wurtzite GaN (P63mc), Pd on Ga's site, charge -1, spin 1, about Cs symmetry, nucleus: N with 3 Ga at 1.91 Å and 1 Pd at 2.14 Å, 2.14 Å from the atom with the most spin
functional: DD-PBE0 on HSE06 geometries
isotropic ¹⁴N hyperfine coupling a: 16.6 MHz
axial ¹⁴N hyperfine coupling b (A∥ = a + 2b): 4.90 MHz
quadrupole coupling eQVzz/h of ¹⁴N: 0.33 MHz
net spin on the atom (in its Voronoi cell): 0.212 electrons

Ge4Se3S (P-1), Na atom occupying a Ge lattice site, ordered alloy, Wyckoff position 2i with 1 S and 2 Se neighbors at an average distance of 2.53 Å
functional: HSE06 + a hydrogenic model with r2SCAN's band mass
remark: not checked against measurements
transition level above valence band (0/-1): 0.04 eV
transition level below conduction band (0/-1): 1.42 eV

COOH(ads) on Mo(110) with an initial acetylacetonate coverage of 2.3 per nm², 1.75 nm² cell, acac: acetylacetonate
functional: rev-vdW-DF2
remark: this method missed its lab check on clean surfaces; the layer has a lower arrangement that the search missed
formation energy (against H2O(g), CH4(g) and H2(g)): 0.94 eV

adsorbate-free Pd(111), C atom (bonded to 2 O and C) of intact adsorbed acetic acid, adsorbed at a surface density of 0.95 × 10¹⁴ per cm²
functional: PBEsol ΔSCF on r2SCAN+rVV10 geometries
core-level C 1s binding energy (from the Fermi level, calibrated to one measured line): 287.60 eV

gaseous Al(C8H7F3NO2)3 (C8H7F3NO2 has SMILES Cc1nc(C=C([O-])C(F)(F)F)oc1C), from the crystal with space group Pbca, 8 formula units per primitive cell
functional: rev-vdW-DF2
dipole moment: 9.01 D
mean Al-O bond length: 1.875 Å
mean Al-N bond length: 2.041 Å

a-InGaZnO (In:Ga:Zn = 2:1:3), In atom (bonded to 5 O; to 6 O without the defect; 2.58 Å from the defect) at an O vacancy holding two H (charge 0; as two H on metals; the missing O was bonded to 4 In; nearest metals In at 2.2 Å, In at 2.3 Å, In at 2.4 Å, In at 2.8 Å and Zn at 3.0 Å)
functional: DFT-r2SCAN
remark: not checked against measurements; a learned potential made the glass; with the core hole its sign may differ
initial-state In 1s binding-energy shift (relative to its element's mean in the defect-free film): 0.38 eV
initial-state In 1s binding-energy shift (relative to the same atom without the defect): 0.39 eV

wet-etch step in which aqueous F⁻ breaks the Si-Ge bond of the SiGe cluster model SiF3-Ge(SiH3)3, 3 extra explicit H2O, [etchant] = 1 M, associative alternative to the lowest pathway found
functional: PBE0-D3(BJ)/SMD//B3LYP-D4
remark: this method missed its lab check; rough, as a constrained structure stands in for a saddle; ωB97M-V's barriers for Ge and SiGe are far above those from measured etch rates
Gibbs energy barrier at 25 °C (largest rise from the reactants or any minimum reached first): 33.6 kJ/mol

reaction Ir(EtCp)(chd)* → Ir(cyclo[C(CHCH3)CHCHCHCH])(chd)* + H* on Ir(111) precovered with 3.7 NH per nm², 1.61 nm² cell, chd: 1,3-cyclohexadiene
functional: rev-vdW-DF2
remark: this method missed its lab check on clean surfaces' barriers; the layer has a lower arrangement that the search missed; the search may have missed a lower arrangement of the layer; it binds differently on the clean surface
energy of the transition state less that on the clean surface, both relative to the gas: 0.92 eV

antipolar orthorhombic ZrO2 (space group Pbca) in which vanadium substitutes for 12.5% of the cations and nitrogen for 6.25% of the anions, fully relaxed Zr28V4O60N4 supercell, one special quasi-random structure
functional: DFT (LDA)
remark: not checked against measurements
shortest edge of the pseudocubic cell: 4.941 Å
middle edge of the pseudocubic cell: 5.002 Å
longest edge of the pseudocubic cell: 5.170 Å

bare β-Si3N4 (0001) surface, C atom (bonded to O and 2 Co, and to N of the surface) of intact adsorbed dicobalt hexacarbonyl tert-butylacetylene, adsorbed at a surface density of 0.67 × 10¹⁴ per cm²
functional: HSE06 ΔSCF on r2SCAN+rVV10 geometries
remark: not checked against measurements; the surface is metastable, as it has a lower form; partly dissociated, with a bond stretched by over 18%; at best metastable, as a reacted form is lower; a bond of the surface opens; less sure, as electrons probably drifted into a level that the hole pulls down
core-level C 1s binding-energy shift (relative to C bonded to O and Co in gaseous CCTBA, a mean over 6 such atoms): -1.39 eV

reaction SiH(SiH3)2-SiH3 + F⁻ (Si-Si cleavage, aqueous, Si cluster model), 2 extra explicit H2O, [etchant] = 1 M, associative pathway
functional: ωB97M-V/SMD//B3LYP-D4
remark: this method missed its lab check
electronic energy of the reactant complex relative to the separated reactants: -30.1 kJ/mol
electronic energy of the first transition state relative to the separated reactants (Si-F forms): -6.4 kJ/mol
electronic energy of the first intermediate relative to the separated reactants (adduct): -14.3 kJ/mol
electronic energy of the second transition state relative to the separated reactants (Si-Si breaks): 44.1 kJ/mol
electronic energy of the second intermediate relative to the separated reactants (with the bond broken and a new group on the center): 36.2 kJ/mol
electronic energy of the third transition state relative to the separated reactants (Si-O forms and H transfer): 51.4 kJ/mol

wurtzite-type Al0.75Sc0.25N containing Si at 6.25% of cation sites and charge-balancing cation vacancies at 2.08% of cation sites, (0001) epitaxial film, 0% biaxial strain, alloy modeled by one Al32Sc12Si3N48 SQS, polarization reversal of 48 formula units along the lowest path found without constraints
functional: r2SCAN+rVV10
remark: not checked against measurements
switching barrier: 71.2 meV per formula unit